Compound  Space group  Functional  Result
monoclinic TlBaSrCa2Cu3O9  Pm  DFT-r2SCAN  per-atom electron population of the occupied Cu(3d) states 9.2; barycentre of the filled part of the Cu 3d band referenced to the Fermi energy -2.85 eV; per-atom electron population of the occupied O(2p) states 5.2; barycentre of the filled part of the O 2p band referenced to the Fermi energy -2.48 eV
orthorhombic MgAg2  Cmcm  DFT-r2SCAN  per-atom electron population of the occupied Ag(4d) states 9.9; barycentre of the filled part of the Ag 4d band referenced to the Fermi energy -5.13 eV
rhombohedral Y3C2  R-3c  DFT-r2SCAN  per-atom electron population of the occupied Y(4d) states 1.9; per-atom electron population of the occupied C(2p) states 3.4; barycentre of the filled part of the C 2p band referenced to the Fermi energy -1.89 eV
triclinic AgMo6Br13  P-1  r2SCAN+U+rVV10  per-atom electron population of the occupied Ag(4d) states 9.9; occupied Ag 4d band centre relative to the VBM -2.08 eV; per-atom electron population of the occupied Mo(4d) states 5.0; occupied Mo 4d band centre relative to the VBM -2.53 eV; per-atom electron population of the occupied Br(4p) states 5.3; occupied Br 4p band centre relative to the VBM -3.06 eV
WMoS4  P-6m2  r2SCAN+rVV10  per-atom electron population of the occupied W(5d) states 4.9; per-atom electron population of the occupied Mo(4d) states 5.1; occupied Mo 4d band centre relative to the VBM -3.78 eV; per-atom electron population of the occupied S(3p) states 4.3; occupied S 3p band centre relative to the VBM -4.09 eV
Y2Ni2Au  P4/mbm  DFT-r2SCAN  per-atom electron population of the occupied Y(4d) states 2.2; barycentre of the filled part of the Y 4d band referenced to the Fermi energy -2.48 eV; per-atom electron population of the occupied Ni(3d) states 8.9; barycentre of the filled part of the Ni 3d band referenced to the Fermi energy -1.84 eV; per-atom electron population of the occupied Au(5d) states 9.6; barycentre of the filled part of the Au 5d band referenced to the Fermi energy -4.89 eV
monoclinic ZrP2Se  Pm  r2SCAN+rVV10  per-atom electron population of the occupied Zr(4d) states 2.9; per-atom electron population of the occupied P(3p) states 3.4; per-atom electron population of the occupied Se(4p) states 4.5; barycentre of the filled part of the Se 4p band referenced to the Fermi energy -3.11 eV
Mo15Se19  R-3c  DFT-r2SCAN  per-atom electron population of the occupied Mo(4d) states 5.2; barycentre of the filled part of the Mo 4d band referenced to the Fermi energy -2.48 eV; per-atom electron population of the occupied Se(4p) states 4.3; barycentre of the filled part of the Se 4p band referenced to the Fermi energy -3.16 eV
orthorhombic ordered Hf0.75Ti0.25  Pmm2  DFT-r2SCAN  per-atom electron population of the occupied Hf(5d) states 3.1; barycentre of the filled part of the Hf 5d band referenced to the Fermi energy -1.79 eV; per-atom electron population of the occupied Ti(3d) states 2.8; barycentre of the filled part of the Ti 3d band referenced to the Fermi energy -1.34 eV
Cs2KNiF6  I4/mmm  r2SCAN+U  per-atom electron population of the occupied Cs(5p) states 5.9; occupied Cs 5p band centre relative to the VBM -5.64 eV; per-atom electron population of the occupied K(3p) states 6.0; occupied K 3p band centre relative to the VBM -10.95 eV; per-atom electron population of the occupied Ni(3d) states 7.9; occupied Ni 3d band centre relative to the VBM -3.18 eV
tetragonal ZrNb2Ga4  I4/mmm  DFT-r2SCAN  per-atom electron population of the occupied Ga(4p) states 2.2; barycentre of the filled part of the Ga 4p band referenced to the Fermi energy -3.42 eV
orthorhombic HfCo  Immm  DFT-r2SCAN  per-atom electron population of the occupied Hf(5d) states 3.1; barycentre of the filled part of the Hf 5d band referenced to the Fermi energy -2.33 eV; per-atom electron population of the occupied Co(3d) states 7.9; barycentre of the filled part of the Co 3d band referenced to the Fermi energy -1.92 eV
tetragonal Pd6Al2Ge  P42/mnm  DFT-r2SCAN  per-atom electron population of the occupied Pd(4d) states 9.3; barycentre of the filled part of the Pd 4d band referenced to the Fermi energy -3.33 eV; per-atom electron population of the occupied Al(3p) states 2.1; barycentre of the filled part of the Al 3p band referenced to the Fermi energy -3.89 eV; per-atom electron population of the occupied Ge(4s) states 1.3; barycentre of the filled part of the Ge 4s band referenced to the Fermi energy -9.87 eV
orthorhombic C6H6N4Ni  Pbcn  r2SCAN+rVV10  per-atom electron population of the occupied Ni(3d) states 8.5; occupied Ni 3d band centre relative to the VBM -0.89 eV; per-atom electron population of the occupied C(2p) states 2.7; occupied C 2p band centre relative to the VBM -5.38 eV; per-atom electron population of the occupied N(2p) states 3.6; occupied N 2p band centre relative to the VBM -5.31 eV
Sc2PtSn  P4/mmm  DFT-r2SCAN  per-atom electron population of the occupied Sn(5p) states 3.1; barycentre of the filled part of the Sn 5p band referenced to the Fermi energy -3.15 eV
CaUSbO2  I4mm  DFT-r2SCAN  per-atom electron population of the occupied U(6d) states 1.8; barycentre of the filled part of the U 6d band referenced to the Fermi energy -4.98 eV; per-atom electron population of the occupied U(5f) states 2.8; barycentre of the filled part of the U 5f band referenced to the Fermi energy -1.66 eV; per-atom electron population of the occupied Sb(5s) states 1.7; barycentre of the filled part of the Sb 5s band referenced to the Fermi energy -8.89 eV
AgIn5Te8  F-43m  r2SCAN+rVV10  per-atom electron population of the occupied Ag(4d) states 9.9; barycentre of the filled part of the Ag 4d band referenced to the Fermi energy -3.79 eV; per-atom electron population of the occupied In(5s) states 1.1; barycentre of the filled part of the In 5s band referenced to the Fermi energy -5.80 eV; per-atom electron population of the occupied In(5p) states 1.8; per-atom electron population of the occupied Te(5s) states 1.7
trigonal LaY2As3  P-3m1  r2SCAN+rVV10  per-atom electron population of the occupied As(4p) states 4.0; barycentre of the filled part of the As 4p band referenced to the Fermi energy -2.02 eV
orthorhombic TaOsTe4  Pmn21  r2SCAN+rVV10  per-atom electron population of the occupied Os(5d) states 7.1; barycentre of the filled part of the Os 5d band referenced to the Fermi energy -2.77 eV; per-atom electron population of the occupied Ta(5d) states 4.0; barycentre of the filled part of the Ta 5d band referenced to the Fermi energy -2.69 eV; per-atom electron population of the occupied Te(5s) states 1.8; barycentre of the filled part of the Te 5s band referenced to the Fermi energy -11.46 eV
Zr4TiTe8  C2/m  r2SCAN+rVV10  per-atom electron population of the occupied Te(5p) states 4.4; barycentre of the filled part of the Te 5p band referenced to the Fermi energy -3.28 eV
monoclinic Y3AuGa3  C2/m  DFT-r2SCAN  per-atom electron population of the occupied Ga(4p) states 2.5; barycentre of the filled part of the Ga 4p band referenced to the Fermi energy -2.14 eV
RbNa2BO3  Pmmn  DFT-r2SCAN  per-atom electron population of the occupied Rb(4p) states 5.9; occupied Rb 4p band centre relative to the VBM -10.40 eV; per-atom electron population of the occupied B(2p) states 1.1; occupied B 2p band centre relative to the VBM -4.03 eV; per-atom electron population of the occupied O(2p) states 5.2; occupied O 2p band centre relative to the VBM -2.38 eV
tetragonal LaPd2Si2  I4/mmm  DFT-r2SCAN  per-atom electron population of the occupied Si(3p) states 2.9; barycentre of the filled part of the Si 3p band referenced to the Fermi energy -3.25 eV
orthorhombic Ca2Pt6BP  Pmmn  DFT-r2SCAN  per-atom electron population of the occupied Pt(5d) states 9.0; barycentre of the filled part of the Pt 5d band referenced to the Fermi energy -3.48 eV; per-atom electron population of the occupied B(2p) states 2.8; barycentre of the filled part of the B 2p band referenced to the Fermi energy -5.07 eV; per-atom electron population of the occupied P(3p) states 3.6; barycentre of the filled part of the P 3p band referenced to the Fermi energy -5.35 eV